DFT results

Task: estimate the r²SCAN+rVV10 result for Sr2Bi2Te5 (P-3m1) (at 600 K).
Answer: frequency at which the normalised accumulated lattice thermal conductivity reaches 50% 31 1/cm and frequency at which the normalised accumulated lattice thermal conductivity reaches 90% 79 1/cm

Q: What does r²SCAN+rVV10 give for zinc-blende cadmium selenide (F-43m) (at 300 K)?
A: The frequency at which the normalised accumulated lattice thermal conductivity reaches 50% is 30 1/cm and the frequency at which the normalised accumulated lattice thermal conductivity reaches 90% is 61 1/cm.

Q: What does r2SCAN meta-GGA give for La2N2S (C2/c) (at 300 K)?
A: The frequency at which the normalised accumulated lattice thermal conductivity reaches 50% is 52 1/cm and the frequency at which the normalised accumulated lattice thermal conductivity reaches 90% is 208 1/cm.

Task: estimate the r2SCAN meta-GGA result for cesium uranate (I4/mmm) (at 600 K).
Answer: frequency at which the normalised accumulated lattice thermal conductivity reaches 50% 59 1/cm and frequency at which the normalised accumulated lattice thermal conductivity reaches 90% 464 1/cm